First-principles data

Compound, Symmetry, Method, Calculated band gap [eV]
Cd₄As₂IF, No. 121, hybrid DFT (HSE06), 0.89
Ag₂TaXeF₁₁, No. 15, HSE06+D3, 2.00
Sr2GeO3, Pbca, DFT (r2SCAN), 3.12
SrCr₃Si, No. 129, DFT (r2SCAN), 0.25